## CCHCHCHC adsorbed on Ru(10-15)
rev-vdW-DF2 results
remark: this method missed its lab check
formation energy with CH4(g) and H2(g) as reference states: 3.40 eV